Computed values

When the Mössbauer hyperfine parameters of 119Sn in cubic RuIrZnSn in F-43m, cubic is calculated with r2SCAN, the Sn isomer shift relative to CaSnO₃ or SnO₂ is 1.08 mm/s and the electric quadrupole splitting at the tin nucleus is 0.00 mm/s.
We ran r²SCAN+rVV10 shifted to the HSE06 gap on hexagonal LaHAt₂ in P6₃/mmc, hexagonal and found that its energy at which direct absorption first reaches 1 per micrometre is 3.65 eV, its calculated absorption threshold measured from the band-gap energy is 0.14 eV, its energy at which direct absorption first reaches 10 per micrometre is 3.89 eV, its α at 589 nm (direct transitions only) is 0.00 per μm and its ideal solar cell efficiency for a 0.5 μm thick absorber with direct absorption only is 0.7 %.
We ran r²SCAN+rVV10 on C12H18MoN4O4 in Cc and found that its formation energy per atom is -0.3 eV atom⁻¹.
When hexagonal PuO(CO₃) in P6₃/mmc, hexagonal is calculated with r2SCAN, the m*_DOS (electrons) is 11 m₀, the effective density of states for electrons at T = 300 K is 9.2e+20 cm⁻³, the splitting between the lowest CB and the next like-spin CB is 0.00 eV, the valence-band hole effective mass is 5.1 m₀, the valence band DOS mass is 9.1 m₀ and the effective density of states for holes at T = 300 K is 6.9e+20 cm⁻³.
When hexagonal SrPd₆Bi₄ in P-6m2, hexagonal is calculated with r2SCAN, the formation energy per atom is -0.4 eV atom⁻¹.
We ran r2SCAN on tetragonal MgAg₂Sb in P4/mmm, tetragonal (remark: metallic, and in good metals electrons carry most of the heat) and found that its K/G is 3.26, its longitudinal speed of sound is 3.70 km s⁻¹, its transverse acoustic velocity is 1.73 km s⁻¹, its average acoustic velocity is 1.95 km s⁻¹, its Debye temperature is 214 K and its minimum lattice thermal conductivity κ_min is 0.54 W/m·K.
When tetragonal Pd₄AgAu₅ in P4/mmm, tetragonal is calculated with r2SCAN, the average volume of palladium atoms by Bader partitioning is 15.1 Å³, the average volume of silver atoms by Bader partitioning is 15.4 Å³ and the average volume of gold atoms by Bader partitioning is 17.9 Å³.
When ZrZn in Pnma is calculated with r2SCAN, the closest Zn–Zn contact distance is 2.76 angstrom and the closest Zr–Zn contact distance is 2.78 angstrom.